[HSE06] intermetallic SrMg₃Cu(110) slab (space group P2₁/m, no. 11), 8.1 Å film: DOS within ~0.2 eV of EF = 0.515 states/eV per atom